According to DFT (r2SCAN), monoclinic La4 Ru3 [No. 12] has an average volume per atom of 24.7 Å³ per atom.
According to DFT (r2SCAN), the (102) surface of HgBeS2 [I-42d] has a surface energy per unit area of 0.41 J m-2.
At the DFT (r2SCAN) level, tetragonal C1 Ce2 O1 [No. 141] shows an average volume per atom of 16.9 Å³ per atom.
At the G0W0@r²SCAN level, orthorhombic Ba4 Nb14 O23 [No. 65] shows a band narrowing at E_F from r2SCAN to G0W0 of -4 %, a G0W0 occupied bandwidth (r2SCAN starting point) of 8.74 eV and a quasiparticle renormalization factor Z at E_F from G₀W₀ on top of r²SCAN of 0.654.
At the DFT (r2SCAN) level, trigonal Bi2 Co1 O6 [No. 150] shows an imaginary part of the interband dielectric function averaged over 800–2500 nm of 8.8, an average C_abs/V of a small sphere in water (λ = 700–1350 nm) of 8.5 μm² per μm³ and an average C_abs/V of a small sphere in water (λ = 400–700 nm) of 15.1 μm² per μm³.
According to r²SCAN+rVV10, the pyrite-type MgSe2 (100) surface has a VBM depth below vacuum of 5.68 eV.
At the r²SCAN with the gap of HSE06, with independent particles level, rhombohedral Al1 B6 Bi1 O18 Sr6 [No. 148] shows a thin-film extinction coefficient (k) at λ = 365 nm of 0.00 and a thin-film refractive index (n) at λ = 365 nm of 1.85.
At the DFT (r2SCAN) level, Y2SiSe [I41/amd] shows an average volume per atom of 24.7 Å³ per atom.